Calculated properties

Formula & Space group & Functional & Result \\
\hline
triclinic MnPSe$_4$ & P-1 & r²SCAN+rVV10 & a-axis lattice constant 3.488 Å; b lattice parameter 6.314 Å; unit-cell edge length c 6.117 Å; D$_{calc}$ 5.224 g cm⁻³; mean nearest-neighbour distance 2.449 Å; mean interatomic distance between phosphorus and its 6 nearest neighbouring atoms 2.480 Å \\
tetragonal SnTiO$_3$ & - & r2SCAN & a-axis lattice constant 3.812 Å; D$_{calc}$ 5.391 g cm⁻³; mean nearest-neighbour distance 1.954 Å; mean interatomic distance between tin and its 8 nearest neighbouring atoms 2.593 Å \\